Simulation summary

Sn2RuSc (Cmce, no. 64) | r2SCAN meta-GGA | ΔH_f -0.50 eV/atom
Pt3Y2Si (P2_1/c, no. 14) | r2SCAN meta-GGA | ΔH_f -1.27 eV/atom
AgSbS2 (R-3m, no. 166) | r2SCAN meta-GGA | ΔH_f -0.19 eV/atom; vs experimental value: AgSbS2 (phase not stated): formation enthalpy = -0.267 eV/atom (298 K, EMF)
Sc2Zn2O5 (Pnma, no. 62) | r2SCAN meta-GGA | ΔH_f -2.81 eV/atom
HfLa2O4 (C2/m, no. 12) | r2SCAN+rVV10 | ΔH_f -3.47 eV/atom
Nb2Ta3NiN6 (P-6m2, no. 187) | r2SCAN meta-GGA | ΔH_f -1.05 eV/atom
BeMnF6 (Cc) | r2SCAN+U | ΔH_f -2.83 eV/atom
FeAl15C12 (R3m) | r2SCAN meta-GGA | ΔH_f -0.13 eV/atom